First-principles data

When AlIn4N2As3 [Cm] is calculated with LDA, the atomic volume is 21.2 Å3/atom.
We ran GFN1-xTB (tight binding) on GaTi4C3 MAX phase and found that its atomic volume is 11.3 Å3/atom.
When C5H10N10O2 [P-1] (pressure: 1 GPa) is calculated with r2SCAN+D3(BJ)-ATM, the theoretical electronic band gap is 3.51 eV.
When Ga6Ni5Mn [Immm] (under biaxial strain of +2% in the (001) plane) is calculated with PBEsol (remark: not the ground state), the longest Ga–neighbour distance in the first coordination sphere is 3.136 Å and the out-of-plane strain normal to (001) is -1.920 %.